Task: estimate the the study of adsorption in HSE06+D4 (starting from r2SCAN's structures) result for the tetragonal ScZrN₂(110) surface (P4/mmm, tetragonal).
Answer: energy of adsorption of OH from the D4-corrected HSE06 hybrid functional -1.38 eV

Q: What does the study of adsorption in HSE06+D4 (starting from r2SCAN's structures) give for the rhombohedral Ba₆Lu₂W₃O₁₈(0001) surface (R-3m, rhombohedral)?
A: The energy of adsorption of OH from the D4-corrected HSE06 hybrid functional is 2.24 eV.

Task: estimate the the study of adsorption in HSE06+D4 (starting from r2SCAN's structures) result for the (100) surface of La2NiO4 (Cmce).
Answer: energy of adsorption of OH from the D4-corrected HSE06 hybrid functional 0.06 eV

Q: What does the study of adsorption in HSE06+D4 (starting from r2SCAN's structures) give for the orthorhombic La₃SbO₇(101) surface (Cmcm, orthorhombic)?
A: The energy of adsorption of OH from the D4-corrected HSE06 hybrid functional is 0.33 eV.

Q: What does the study of adsorption in HSE06+D4 (starting from r2SCAN's structures) give for the perovskite SrBiO₃(111) surface (remark: at this coverage)?
A: The energy of adsorption of OH from the D4-corrected HSE06 hybrid functional is 0.97 eV.

Q: What does the study of adsorption in HSE06+D4 (starting from r2SCAN's structures) give for the shandite-type Pd₃Pb₂Se₂(0001) surface?
A: The energy of adsorption of OH from the D4-corrected HSE06 hybrid functional is 0.34 eV, the adsorption energy ΔE_O calculated with HSE06+D4 is 2.28 eV and the HSE06-D4 adsorption energy of O relative to that of OH is 1.94 eV.

Q: What does the study of adsorption in HSE06+D4 (starting from r2SCAN's structures) give for the ilmenite KSbO₃(0001) surface?
A: The energy of adsorption of OH from the D4-corrected HSE06 hybrid functional is 2.32 eV.

Task: estimate the the study of adsorption in HSE06+D4 (starting from r2SCAN's structures) result for the (110) surface of CaAu4Cd2 (I4/mmm).
Answer: energy of adsorption of OH from the D4-corrected HSE06 hybrid functional -0.19 eV, adsorption energy ΔE_O calculated with HSE06+D4 1.34 eV and HSE06-D4 adsorption energy of O relative to that of OH 1.52 eV

Q: What does the study of adsorption in HSE06+D4 (starting from r2SCAN's structures) give for the rhombohedral NiSnO₃(0001) surface (R-3, rhombohedral)?
A: The energy of adsorption of OH from the D4-corrected HSE06 hybrid functional is 1.39 eV.

Task: estimate the the study of adsorption in HSE06+D4 (starting from r2SCAN's structures) result for the tetragonal Cu₂CdO₄(211) surface (I4₁/a, tetragonal).
Answer: energy of adsorption of OH from the D4-corrected HSE06 hybrid functional -0.68 eV

Q: What does the study of adsorption in HSE06+D4 (starting from r2SCAN's structures) give for the monoclinic Ge₂VO₆(110) surface (C2/c, monoclinic)?
A: The energy of adsorption of OH from the D4-corrected HSE06 hybrid functional is 0.06 eV.

Q: What does the study of adsorption in HSE06+D4 (starting from r2SCAN's structures) give for the (001) surface of Zn3Ta2O8 (C2/c) (slab: large)?
A: The energy of adsorption of OH from the D4-corrected HSE06 hybrid functional is 1.69 eV.

Task: estimate the the study of adsorption in HSE06+D4 (starting from r2SCAN's structures) result for the cubic Zr₄Zn₂N(111) surface (Fd-3m, cubic) (remark: on one of two sides that nearly tie).
Answer: energy of adsorption of OH from the D4-corrected HSE06 hybrid functional -2.70 eV and HSE06-D4 adsorption energy of H relative to that of OH 1.15 eV

Q: What does the study of adsorption in HSE06+D4 (starting from r2SCAN's structures) give for the monoclinic Mg₂MnNb₂O₈(100) surface (C2/c, monoclinic)?
A: The energy of adsorption of OH from the D4-corrected HSE06 hybrid functional is 0.35 eV.

Q: What does the study of adsorption in HSE06+D4 (starting from r2SCAN's structures) give for the (010) facet of monoclinic La₂O₂(O₂) (C2/m, monoclinic) (slab: large)?
A: The energy of adsorption of OH from the D4-corrected HSE06 hybrid functional is 0.57 eV.

Task: estimate the the study of adsorption in HSE06+D4 (starting from r2SCAN's structures) result for the monoclinic Hg₂WO₄(010) surface (C2/c, monoclinic) (remark: at this coverage).
Answer: energy of adsorption of OH from the D4-corrected HSE06 hybrid functional 1.86 eV

Q: What does the study of adsorption in HSE06+D4 (starting from r2SCAN's structures) give for the (210) surface of NiO (Fm-3m) (slab: large)?
A: The energy of adsorption of OH from the D4-corrected HSE06 hybrid functional is 0.33 eV.

Task: estimate the the study of adsorption in HSE06+D4 (starting from r2SCAN's structures) result for the orthorhombic Hf₃Ni₅(001) surface (Cmcm, orthorhombic).
Answer: energy of adsorption of OH from the D4-corrected HSE06 hybrid functional -2.00 eV, adsorption energy ΔE_Cl calculated with HSE06+D4 -2.50 eV and HSE06-D4 adsorption energy of Cl relative to that of OH -0.49 eV

Task: estimate the the study of adsorption in HSE06+D4 (starting from r2SCAN's structures) result for the rhombohedral LaScO₃(10-14) surface (R-3c, rhombohedral).
Answer: energy of adsorption of OH from the D4-corrected HSE06 hybrid functional 1.11 eV

Q: What does the study of adsorption in HSE06+D4 (starting from r2SCAN's structures) give for the monoclinic SrLaFeSnO₆(010) surface (Pc, monoclinic)?
A: The energy of adsorption of OH from the D4-corrected HSE06 hybrid functional is 0.00 eV.

Q: What does the study of adsorption in HSE06+D4 (starting from r2SCAN's structures) give for the (110) facet of high-temperature clinoenstatite (MgSiO₃) (C2/c, monoclinic)?
A: The energy of adsorption of OH from the D4-corrected HSE06 hybrid functional is 1.72 eV.

Task: estimate the the study of adsorption in HSE06+D4 (starting from r2SCAN's structures) result for the tetragonal Li₂CaSn₄(001) surface (I4/mmm, tetragonal).
Answer: energy of adsorption of OH from the D4-corrected HSE06 hybrid functional -1.28 eV, adsorption energy ΔE_O calculated with HSE06+D4 -0.27 eV and HSE06-D4 adsorption energy of O relative to that of OH 1.01 eV

Task: estimate the the study of adsorption in HSE06+D4 (starting from r2SCAN's structures) result for the pyrochlore La₂Hf₂O₇(110) surface (Fd-3m, cubic).
Answer: energy of adsorption of OH from the D4-corrected HSE06 hybrid functional -1.09 eV

Q: What does the study of adsorption in HSE06+D4 (starting from r2SCAN's structures) give for the tetragonal SrZn₁₁(210) surface (I4₁/amd, tetragonal)?
A: The energy of adsorption of OH from the D4-corrected HSE06 hybrid functional is -1.03 eV, the adsorption energy ΔE_Cl calculated with HSE06+D4 is -1.91 eV and the HSE06-D4 adsorption energy of Cl relative to that of OH is -0.88 eV.